According to r2SCAN, Sr₄Ce₃PuN₈ (R-3m) has an effective valence band density of states (300 K) of 2.7e+19 cm⁻³, a spacing between the uppermost valence band and the next one of like spin of 0.05 eV and an absolute VBM↑–VBM↓ separation of 0.64 eV.
According to r2SCAN, Fr₃Na(O₂)₄ (I-42m) has a net spin moment of 0.00 μ_B/atom.